Computed values

1. ordered Cd0.5Hg0.25Zn0.25Se (P-4m2, tetragonal): DD-r²SCANH calculated band gap 1.33 eV
2. WTa2B2 (P4/mbm, tetragonal): vdW-DF-cx calculated band gap 0.00 eV
3. Nb6PtAg (Pm-3): DFT (PBEsol) calculated band gap 0.00 eV
4. In4Mn (Im-3m, cubic): hybrid DFT (HSE06) calculated band gap 0.00 eV
5. PtRh2DyB (P4/mmm, tetragonal): hybrid DFT (HSE06) calculated band gap 0.00 eV
6. In4AuCu (P4/mmm, tetragonal): DFT-LDA calculated band gap 0.00 eV
7. β-MoGe2, under +4.5% shear between [001] and [100]: LDA+SOC calculated band gap 0.00 eV [observed: unstrained MoGe2 (phase not stated): band gap = 0 eV (metallic, no gap)]
8. Sc2Sr2O5 (C2/m, monoclinic), at a pressure of 2.5 GPa: GW (G0W0 from r²SCAN) calculated band gap 5.22 eV
9. ordered Lu2S2Te0.5Se0.5 (C2/m, monoclinic), fixed Y4S4TeSe cell: HISS+SOC calculated band gap 3.00 eV
10. AlCdCuTe3 (Cm, monoclinic): hybrid DFT (HSE06) calculated band gap 1.46 eV
11. CsIrO2 (P-3m1): RS-DDH calculated band gap 2.47 eV
12. Sr2PtAu3 (R-3m): DFT-LDA calculated band gap 0.00 eV
13. rock-salt InAs (Fm-3m), -4.5% uniaxial strain along [110], other dimensions held: hybrid DFT (HSE06) calculated band gap 0.00 eV [observed: unstrained InAs (phase not stated): band gap = 0.36 eV (typical value)]
14. CsCl-type FeCo, (110) biaxial strain, ε = -1.2%: hybrid DFT (HSE06) calculated band gap 0.00 eV [observed: unstrained FeCo (phase not stated): band gap = 0 eV (metallic, no gap)]
15. AlCr3 (Fm-3m, cubic): hybrid DFT (HSE06) (remark: doubtful) calculated band gap 0.00 eV
16. 2H-SiC (P63mc, hexagonal), ε = -4.5% along [0001], all other strain components zero: TASK calculated band gap 2.96 eV [observed: unstrained SiC (2H, P63mc): band gap = 3.2 eV]